Simulation summary

[r²SCAN+rVV10] P21/c ZrO2 with 18.8% of the cations replaced by Tm, charge-balanced by O vacancies at 4.69% site concentration, stress-free, one quasi-random Zr26Tm6O61 cell (remark: the monoclinic phase is strongly distorted): theoretical density = 6.362 g/cc, effective frequency of the polar phonons = 322 1/cm